First-principles data

Task: estimate the r2SCAN+rVV10 result for La$_{4}$PtPd$_{3}$ (space group Pmm2).
Answer: formation energy -0.93 eV/atom

Task: estimate the r2SCAN+D3(BJ)-ATM result for a neutral Sb antisite on the In site (site 2 of 2) in InAl$_{2}$Sb$_{3}$ (space group Pm) (48-atom supercell).
Answer: calculated widest gap near the Fermi level 0.404 eV and calculated gap between filled and empty levels 0.367 eV

Task: estimate the DFT (r2SCAN) result for Ge incorporated on the P sublattice in ordered In$_{0.5}$Al$_{0.5}$P$_{0.25}$As$_{0.75}$ (space group P$\bar{4}$m2) (1/4 substitution) (remark: doubtful).
Answer: net spin moment of the cell 0.333 μB and largest spin moment on one atom 0.084 μB

Task: estimate the WC result for the (10-11) surface of Au3Ag2Sn3 (space group P63/mcm) (11.2 Å film) (remark: doubtful: it includes the strain energy of another functional's geometry).
Answer: surface energy 0.89 J/m2

Task: estimate the WC result for Ni incorporated on the Ag sublattice in 2H delafossite silver aluminum oxide (1/8 substitution).
Answer: net spin moment of the cell 1 μB and largest spin moment on one atom 0.781 μB

Q: What does HSE12s+SOC give for Ca$_{2}$LaY (110) (space group P4mm) (10.5-Å-thick slab)?
A: The calculated band gap is 0.00 eV.

Q: What does DFT-PBEsol give for AgHg$_{2}$GaSe$_{2}$S$_{2}$ (space group Fmm2)?
A: The volume is 24.8 Å³/atom.

Task: estimate the HSE12 result for NiCu$_{2}$Sn$_{4}$ (001) (space group C2/m) (5.1-Å-thick slab) (remark: doubtful).
Answer: work function 4.41 eV

Task: estimate the hybrid DFT (HSE06) result for Pb incorporated on the In sublattice in YScInN$_{3}$ (space group Pmmn) (1/8 substitution) (remark: doubtful: it includes the strain energy of another functional's geometry).
Answer: substitution energy 2.69 eV

Task: estimate the TM result for a neutral Y antisite on the Ru site in YRuPdSi$_{2}$ (space group I$\bar{4}$m2) (25-atom supercell).
Answer: density of states within about 0.4 eV of the Fermi level 0.374 states/eV per atom

Q: What does DFT (r2SCAN) give for Y$_{8}$IrZn$_{2}$ (110) (space group C2/m) (14.5-Å-thick slab)?
A: The density of states within about 0.2 eV of the Fermi level is 0.895 states/eV per atom.

Task: estimate the DFT-PBEsol result for the (10-11) surface of BaAl2Ti2O8 (space group P-3) (12.3 Å film).
Answer: calculated band gap 4.25 eV

Task: estimate the HSE06+D3 result for RhPoBr (space group C2/m).
Answer: lattice constant a 13.49 Å, lattice constant b 3.796 Å, lattice constant c 6.859 Å, density 8.463 g/cm³, mean distance to the nearest neighbour 2.630 Å and β of the conventional cell 118.9 °

Q: What does DFT (LDA) give for Rh$_{2}$Co$_{3}$Ni (space group C2/m)?
A: The magnetic moment is 0.94 μB/atom.

Task: estimate the hybrid DFT (HSE06) result for La$_{2}$YScO$_{6}$ (010) (space group P2$_{1}$/c) (8.9-Å-thick slab).
Answer: ionization potential 6.29 eV

Q: What does DFT (LDA) give for the (110) surface of HfTiCu (space group P4/nmm) (6.5 Å film) (remark: doubtful: it includes the strain energy of another functional's geometry)?
A: The surface energy is 2.42 J/m2.

Q: What does hybrid DFT (HSE06) give for Al$_{2}$SbBi (110) (space group I$\bar{4}$2d) (17.7-Å-thick slab)?
A: The calculated band gap is 1.04 eV.

Q: What does BEEF-vdW give for Se incorporated on the P sublattice (site 3 of 4) in Hf$_{4}$Ni$_{3}$P$_{8}$ (space group P$\bar{4}$m2) (Se doping level: 12.5%)?
A: The density of states within about 0.4 eV of the Fermi level is 0.413 states/eV per atom.

Q: What does vdW-DF3-opt2 give for Ti$_{5}$Pt$_{3}$ (space group Cmmm) (remark: doubtful: it includes the strain energy of another functional's geometry)?
A: The formation energy is -0.73 eV/atom.

Task: estimate the DFT-PBEsol result for stannite Cu$_{2}$HgGeS$_{4}$ (100) (space group I$\bar{4}$2m) (10.9-Å-thick slab).
Answer: work function 5.84 eV

Q: What does DFT (r2SCAN) give for a neutral missing vanadium atom in MgIn$_{2}$VO$_{6}$ (space group R3) (40-atom supercell)?
A: The mean outward shift of the defect site's first shell of neighbours is 0.273 Å and the largest shift of a host atom is 0.360 Å.

Task: estimate the DFT (r2SCAN) result for a neutral Li interstitial in LiRuF6 (space group P312) (24-atom cell).
Answer: largest shift of a host atom 0.114 Å

Task: estimate the SevenNet-l3i5 (machine-learned potential) result for tungsten tetraboride (10$\bar{1}$0) (space group P6$_{3}$/mmc) (5.1-Å-thick slab).
Answer: surface energy 2.29 J/m2

Task: estimate the DFT (r2SCAN) result for Ag incorporated on the Mg sublattice in Mg$_{2}$CuAlSe$_{4}$ (space group I$\bar{4}$2m) (1/8 substitution).
Answer: lattice constant a 5.731 Å, lattice constant c 11.63 Å, mean distance from the doped site to its 4 nearest neighbours 2.617 Å and change in volume per atom 0.140 %

Task: estimate the v2-sregTM result for a neutral native vanadium interstitial in Ti$_{9}$VSi$_{6}$ (space group P312) (32-atom supercell).
Answer: density of states within about 0.4 eV of the Fermi level 0.705 states/eV per atom

Task: estimate the hybrid DFT (HSE06) result for MgAg$_{2}$SiS$_{4}$ (space group Fmm2) (remark: doubtful: a label or description may not fit the structure that was computed).
Answer: lattice constant a 7.736 Å and lattice constant b 7.741 Å

Q: What does hybrid DFT (HSE06) give for C incorporated on the N sublattice (site 1 of 4) in Hf$_{3}$Ti$_{4}$N$_{7}$ (space group R$\bar{3}$m) (C doping level: 4.76%)?
A: The density of states within about 0.4 eV of the Fermi level is 0.274 states/eV per atom.

Task: estimate the HSE06+SOC result for In incorporated on the Sn sublattice in TlSn$_{2}$Br$_{5}$ (space group Fmmm) (1/8 substitution).
Answer: calculated widest gap near the Fermi level 1.345 eV, calculated gap between filled and empty levels 1.025 eV, net spin moment of the cell 0.995 μB, largest spin moment on one atom 0.402 μB and largest orbital moment on one atom, in size 0.005 μB

Task: estimate the DFT-PBEsol result for gold (0001) (space group R$\bar{3}$m) (21.4-Å-thick slab).
Answer: surface energy 0.98 J/m2
Experiment gives Au (Fm-3m) a mean surface energy of 1.35 J/m².

Task: estimate the DFT (r2SCAN) result for ordered SrGaTa$_{0.5}$Nb$_{0.5}$O$_{5}$ (space group P$\bar{1}$).
Answer: formation energy -2.93 eV/atom

Task: estimate the DFT-PBEsol result for a neutral Sc antisite on the Ga site (site 2 of 3) in Sc$_{6}$InGa$_{5}$ (space group Immm) (24-atom supercell).
Answer: density of states within about 0.4 eV of the Fermi level 0.762 states/eV per atom

Task: estimate the hybrid DFT (HSE06) result for a neutral Pb antisite on the S site (next to 6 Pb) in BaPb$_{2}$S$_{3}$ (space group P$\bar{3}$m1) (24-atom supercell).
Answer: calculated widest gap near the Fermi level 0.273 eV, calculated gap between filled and empty levels 0.000 eV, net spin moment of the cell 2 μB and largest spin moment on one atom 0.425 μB